DFT results

## TlCuTe (Pnma)
HSE results
calculated least direct gap: 1.34 eV

## HfNI (Pmmn)
DD-RSH-CAM with spin-orbit coupling results
calculated band gap: 3.1 eV

## RaSn2P2 (No. 105), temperature: 300
Boltzmann equation in PET-MAD, on a structure that the potential relaxed and DFT didn't results
share of the lattice thermal conductivity that is tunnelling between modes at 300 K by the Boltzmann equation in a learned potential: 13 %
share of the heat-carrying phonons' scattering that is by four-phonon collisions at 300 K by the Boltzmann equation in a learned potential: 21 %
free path beyond which half of the heat is carried at 300 K by the Boltzmann equation in a learned potential: 26.3 nm

## NiSi2 (nickel disilicide) (No. 225)
r²SCAN results
density: 4.89 g/cm³
energy above competing phases: -30 meV/atom
cohesive energy: 5.01 eV/atom
states at Fermi level: 0.27 per eV per atom
measured: density 4.83 g/cm³

## HfCdBi (No. 129)
r²SCAN results
density: 11.17 g/cm³
cohesive energy: 3.41 eV/atom
states at Fermi level: 0.396 per eV per atom

## hexagonal rubidium antimonide (No. 194)
HSE results
calculated band gap: 0.7 eV
measured: Rb3Sb (β, cubic): band gap 1.0 eV

## KLu2F7 (No. 65)
r2SCAN+rVV10 results
lowest optical vibration at Γ: 25 cm⁻¹
highest vibration at Γ, with the longitudinal shift: 572 cm⁻¹

## Hf3TaN5 (No. 8), wavelength: 633, thickness: 10
r2SCAN, for the best-conducting or the mean polarisation results
energy of the lowest plasmon for the best-conducting or the mean polarisation: 2.19 eV

## wurtzite lithium bromide
r2SCAN, of the electrons alone, at long wavelengths results
refractive index: 1.628
birefringence: 0.009
measured: LiBr (Fm-3m): refractive index 1.784 (at 589 nm, 298 K)

## ordered CrSeI0.5Br0.5 (No. 47)
HSE results
calculated band gap: 0.6 eV

## ThVB4 (No. 65)
PBEsol, at 300 K with vibrations results
volume at 300 K with vibrations by PBEsol: 10.80 Å³ per atom

## Li2P2S6 (C2/m)
r2SCAN+D4 results
formation energy: -0.7 eV/atom